First-principles data

LaYTl2S4 in P2/m, +0.8% biaxial strain in the (001) plane; DFT (PBEsol); volume: 26.8 Å³/atom